Simulation summary

DFT (r2SCAN) run on cubic MnRhSnTi (F-43m) (remark: doubtful: the cells may be in different spin or electronic states, so their differences needn't come from the stated change) finished: length of lattice vector a = 6.173 angstrom
MACE-MPA-0 (machine-learned potential) run on NpRh3 (R-3m) finished: polycrystalline shear modulus in the Voigt-Reuss-Hill approximation = 68.71 GPa, E_VRH = 186.1 GPa, elastic modulus C11 = 290.5 GPa, elastic modulus C12 = 173.7 GPa, elastic modulus C44 = 76.61 GPa, Poisson's ratio (Voigt–Reuss–Hill average) = 0.354
DFT (PBEsol) run on monoclinic Ag3Ga2InSe6 (C2/m) finished: electronic DOS in a window of about ±0.4 eV centered on the Fermi energy = 0.351 states/eV per atom, excess enthalpy over a mechanical mixture of R-3m AgInSe2 and R-3m AgGaSe2 = 5.795 meV/atom
hybrid DFT (HSE06) run on rhombohedral BaLa3 (11-20) (R-3m), 11.2 Å thick (remark: doubtful: it includes the strain energy of another functional's geometry) finished: surface energy γ = 0.60 J/m²
DFT (r2SCAN) run on monoclinic Co2Ge4La3 (010) (C2/m), 8.3 Å thick (remark: doubtful: it includes the strain energy of another functional's geometry) finished: surface energy γ = 1.31 J/m²
DFT (PBEsol) run on CoPSe (P21/c) finished: atomic volume = 14.4 Å^3/atom
PBEsol+SOC run on FeCo2Pt (P4mm), (110) surface, 3.7 Å film finished: total magnetic moment per atom = 1.75 Bohr magnetons per atom
DFT (r2SCAN) run on ZnGa2O4 (I41/amd), Mo substituting for Zn, 1 in 4 finished: length of lattice vector a = 6.031 angstrom, c-axis lattice parameter = 8.249 angstrom, doped-site bond distance d_avg, averaged over the 4 nearest neighbours = 2.080 angstrom, atomic volume change ΔΩ/Ω0 = 3.172 %
DFT (r2SCAN) run on orthorhombic Cd2SSe3Zn2 (Amm2), V_{Cd}^{×} center, cell size N_atoms = 32 finished: mean radial shift ⟨Δr⟩ of the defect's first neighbours (negative if inward) = -0.133 angstrom, displacement d_max of the most displaced host atom = 0.216 angstrom
MACE-MPA-0 (machine-learned potential) run on Au3SnBi3 (R-3) (remark: without LO-TO splitting) finished: highest Γ-point phonon frequency = 117 1/cm
HISS+SOC run on tetragonal Bi2MgO6 (P4_2/mnm) finished: calculated widest DOS gap near the Fermi level EF = 2.383 eV, calculated E_LUMO − E_HOMO = 2.383 eV [experiment: optical gap 1.8 eV (diffuse reflectance)]
DFT-LDA run on cubic HfNi4Zr (F-43m), V_{Hf}^{×} center, cell size N_atoms = 24 finished: electronic DOS in a window of about ±0.4 eV centered on the Fermi energy = 0.854 states/eV per atom